Simulation summary

Ni at the Σ5 (210)[001] symmetric tilt grain boundary in bcc Mo (most stable site, one solute atom per 0.89 nm²) was studied in r²SCAN, where its solute-to-nearest-Mo distance for the Ni solute equals 2.46 angstrom, its Q_Bader(Ni solute) equals -0.72 e and its Ni solute Voronoi volume equals 13.7 Å3.